Compound  Theory  E_g (r2SCAN, no SOC) [eV]  experiment
monoclinic Ga2Se3  r²SCAN  1.62  band gap 1.98 eV (β, 300 K, indirect, optical absorption)